First-principles data

## 2H-molybdenum disulfide in P6_3/mmc, V_Mo-O_S associate, 2H polytype, at the measured lattice, charge -2
DFT (r2SCAN) results
remark: such values missed their lab check, which had only other elements
initial-state S 2p binding-energy shift from the perfect crystal (one atom 2.1 Å from the defect's centre): 0.34 eV
initial-state Mo 3d binding-energy shift from the perfect crystal (one atom 2.3 Å from the defect's centre): -0.39 eV
initial-state Mo 3d binding-energy shift from the perfect crystal (one atom 2.4 Å from the defect's centre): -0.83 eV
initial-state S 2p binding-energy shift from the perfect crystal (one atom 2.4 Å from the defect's centre): -1.78 eV
initial-state S 2p binding-energy shift from the perfect crystal (one atom 2.6 Å from the defect's centre): 0.37 eV
initial-state S 2p binding-energy shift from the perfect crystal (one atom 2.9 Å from the defect's centre): -1.60 eV

## 2H-tungsten disulfide, H_i defect, 2H polytype, at the measured lattice, charge -1
DFT (r2SCAN) results
remark: such values missed their lab check, which had only other elements
initial-state S 2p binding-energy shift from the perfect crystal (mean over 2 atoms 3.6 Å from the defect's centre): -0.39 eV
initial-state S 2p binding-energy shift from the perfect crystal (one atom 3.7 Å from the defect's centre): -0.19 eV
initial-state W 4f binding-energy shift from the perfect crystal (one atom 3.8 Å from the defect's centre): -0.18 eV
initial-state W 4f binding-energy shift from the perfect crystal (mean over 2 atoms 4.1 Å from the defect's centre): -0.18 eV
initial-state W 4f binding-energy shift from the perfect crystal (one atom 4.2 Å from the defect's centre): -0.90 eV
initial-state S 2p binding-energy shift from the perfect crystal (one atom 4.4 Å from the defect's centre): -0.45 eV